First-principles data

In3Ag3Ba (space group No. 59) was studied in r2SCAN meta-GGA, where its bare Drude plasma energy equals 4.31 eV, its smallest principal Drude plasma energy ħω_p equals 3.56 eV, its energy of the lowest plasmon mode equals 9.90 eV, its plasmonic figure of merit −ε′/ε″ at 633 nm equals 0.64, its solar energy absorption of an opaque layer equals 31 % and its daylight transmission at 10 nm thickness equals 29 %.